First-principles data

When a Tb vacancy defect (v(Tb)) in Rb2TbScTe4 (P2/m, monoclinic) is calculated with r²SCAN+rVV10 with HSE06 band edges (remark: further charges may be stable), the emission FWHM at room temperature for electron capture in charge state -2 is 0.30 eV. When SrAg4Sb2 (0001) (R-3m, rhombohedral) (Ag-terminated, with Ag and Sb beneath) is calculated with r²SCAN, the work function φ is 3.5 eV. We ran r²SCAN on electron self-trapping in rock-salt LiH (remark: no self-trapped carrier was found) and found that its self-trapping energy E_ST is 0.00 eV. We ran r²SCAN on alpha-cristobalite SiO2 (P41212) and found that its distance to the convex hull is 7 meV atom⁻¹, its atomization energy per atom is 6.46 eV atom⁻¹ and its mass per unit volume is 2.32 g/cm^3. When it is measured, the cohesive energy is 6.4 eV per atom (α-cristobalite) and the density is 2.26 g/cm³ (cristobalite, X-ray density, phase in fly ash sintered at 1200 C, X-ray diffraction). We ran r²SCAN+rVV10 on a disordered solid solution of GaSe0.104S0.896 (P6_3/mmc, hexagonal) and found that its average first-neighbour Ga–Se interatomic distance is 2.43 angstrom and its average first-neighbour Ga–S interatomic distance is 2.33 angstrom. We ran HSE on a S-for-C substitution complexed with a C-on-Si antisite (S(C)–C(Si)) in 4H-SiC (remark: C_Si–S_C can rearrange into a lower defect) and found that its E_bind (C(Si)^0 + S(C)^+ -> (C(Si)–S(C))^+, positive = bound) is 1.90 eV and its E_bind (C(Si)^0 + S(C)^0 -> (C(Si)–S(C))^0, positive = bound) is 2.32 eV. We ran r²SCAN on Li3Au (100) (Fm-3m, cubic) (terminated by 2 Li, with LiAu beneath and, on the other side, LiAu-terminated, with 2 Li beneath) and found that its mean specific surface energy is 0.69 J/m2 and its average of the principal surface stresses (mean of both faces, tension positive) is 0.7 N/m. When an Y-for-Al substitution complexed with a Li-for-Al substitution (Y(Al)–Li(Al)) in wurtzite AlN (P6_3mc, hexagonal) is calculated with HSE (remark: shallow levels aren't counted), the lowest stable q is -2 e. We ran r²SCAN with HSE06 band edges on a Ti-on-In antisite (Ti(In)) in In2TiO5 (Pnma, orthorhombic) (Wyckoff position 4c at (0.17, 0.25, 0.74), growth conditions giving the defect its lowest formation energy) (remark: further charges may be stable) and found that its defect formation enthalpy with the Fermi energy at midgap is -0.75 eV. When O interstitial migration in tetragonal Mg2TiO4 (path: the easiest) is calculated with r²SCAN on a learned potential's paths, the migration energy is 0.33 eV. When cubic NiP2 (110) (P-terminated, with Ni2P2 beneath) is calculated with r²SCAN, the surface energy is 1.5 J/m2. We ran r²SCAN on a dilute V impurity in PbOsO3 (Fd-3m, cubic) (remark: it replaces Os; with a chemical potential of 0.0 eV for the replaced atom) and found that its enthalpy of dissolution of the solute from its elemental form is -4.81 eV. We ran r²SCAN on the (100) surface of Nb4Fe2N (Fd-3m) (ending in half a plane of Nb over Nb) and found that its work function φ is 3.4 eV. When Ta interstitial migration in BAs (zinc-blende, singly positive) is calculated with RPA+ on HSE06's orbitals (remark: HSE06's own value at that k-point differs by 0.32 eV from that with the cell's usual sampling, so the defect's levels disperse or its state differs; this method missed its lab check), the energy barrier for migration in three dimensions is 3.08 eV. When the (01-12) surface of Ba7CaIr2O12 (R32) (ending in BaCa (out of Ba3Ca) over O and O, from the bulk band edges) is calculated with HSE (remark: The ionisation energy lies outside the usual range, so it may be wrong), the IP is 1.7 eV. We ran r²SCAN+rVV10 on BaBi2O4 (100) (C2/m, monoclinic) (Bi-terminated, with O beneath) and found that its surface energy is 0.2 J/m2. When ordered In0.25Al0.75As (100) (P-43m, cubic) (terminated by In (out of InAl), with 2 As beneath, from the bulk band edges) is calculated with r²SCAN, the electron affinity is 3.0 eV. When Sr2InIrO6 (011) (P2_1/c, monoclinic) (O-terminated, with Sr beneath, from the bulk band edges) is calculated with HSE, the IP is 5.4 eV. When ordered Hf0.5Ti0.5N (110) (P4/mmm, tetragonal) (HfTiN2-terminated, with HfTiN2 beneath) is calculated with r²SCAN, the work function φ is 2.3 eV. We ran HSE on Ca3In2P4 (100) (Pnnm, orthorhombic) (terminated by half a plane of Ca, with In beneath, from the bulk band edges) and found that its electron affinity is 2.3 eV. We ran r²SCAN+rVV10 on AlOCl (010) (Pca2_1, orthorhombic) (Cl-terminated, with Al beneath) and found that its surface energy is 0.1 J/m2. We ran r²SCAN with HSE06 band edges on a Te self-interstitial (Te(i)) in ZnBe3Te4 (P-43m, cubic) (remark: further charges may be stable) and found that its charge-state transition level (2+/0) referenced to the VBM is 0.36 eV, its charge-state transition level (2+/0) under the CBM is 2.35 eV, its charge-state transition level (0/2−) referenced to the VBM is 2.32 eV and its charge-state transition level (0/2−) under the CBM is 0.39 eV. When CoPdPt2O6 (021) (Cmmm, orthorhombic) (terminated by 2 O, with O beneath) is calculated with r²SCAN+U, the Δz of surface O (positive away from the slab center) is 0.04 angstrom. We ran r²SCAN on orthorhombic WP (100) (P-terminated, with W beneath) and found that its mean of the two principal surface stresses (tension positive) is 1.5 N/m. We ran HSE on a vanadium-for-Al substitution in theta-Al2O3 (Wyckoff position 4i (0.34, 0, 0.18)) and found that its ZPL of the conduction-band-to-defect transition (initial charge state +1) is 4.54 eV, its E_rel (e⁻ capture at q = +1) is 1.17 eV, its ⟨ħω⟩ (e⁻ capture, initial q = +1) is 98 meV, its lower bound on the Huang–Rhys factor S for electron capture in charge state +1 is 12.0, its classical activation energy for non-radiative electron capture by a centre of charge +1 is 2.43 eV and its vertical emission energy for radiative electron capture by the +1 state is 3.37 eV. When La5RuSn2 (110) (Pbam, orthorhombic) (Sn-terminated, with half a plane of La and Sn beneath and, on the other side, terminated by half a plane of La, with La beneath) is calculated with r²SCAN, the mean specific surface energy is 0.91 J/m2 and the average of the principal surface stresses (mean of both faces, tension positive) is 1.0 N/m. We ran r²SCAN+rVV10 with HSE06 band edges on K on Ba's site in BaThBr6 (Pmma) (remark: further charges may be stable) and found that its unpaired electron count at charge 0 is 1 and its unpaired electron count at charge -1 is 0.00. We ran HSE on Cs2NaMnF6 (001) (C2/m, monoclinic) (terminated by half a plane of Na, with F beneath, from the bulk band edges) and found that its electron affinity is 1.2 eV. We ran HSE on ordered CuAlTe1.5S0.5 (110) (C2, monoclinic) (Cu-terminated, with Te beneath, from the bulk band edges) and found that its electron affinity is 3.4 eV. We ran r²SCAN+rVV10 on La2InBi5 (110) (Cmmm, orthorhombic) (terminated by half a plane of InBi, with Bi beneath) and found that its mean of the two principal surface stresses (tension positive) is 0.8 N/m. When Y2Ru4IrB4 (001) (Fmmm, orthorhombic) (Ru2Ir-terminated, with 2 B beneath) is calculated with r²SCAN, the work function φ is 4.5 eV. When Ca4Te3 (R-3m) is calculated with r²SCAN+rVV10, the formation energy from the elements is -1.6 eV atom⁻¹.